Simulation summary

We ran r²SCAN+U on Mn₃OF₅ in C2/m and found that its volume per atom is 12.3 Å3/atom.
When Rh₂NiW in I4/mmm is calculated with r2SCAN, the volume per atom is 13.4 Å3/atom.